Computed values

Calculations on a surface Al atom (bonded to 4 O, and to C of the adsorbate; 1.4 Å below the adsorbate-free surface's top heavy atom) beside reacted C2H2 (turned into C2H3O (with OH from the slab, on Al)) on amorphous Al$_2$O$_3$ surface with OH at an areal density of 7.2 nm⁻² (at a coverage of 0.90/nm²) with PBEsol ΔSCF on r2SCAN+rVV10 geometries (remark: one small patch, and a learned potential made the glass; the surface is metastable, as it has a lower form; its calibration, in a metal, may not carry over; other products may be lower) yield a core-level Al 2p3/2 binding energy (from the vacuum level of the adsorbate-free surface, calibrated to one measured line) of 78.87 eV.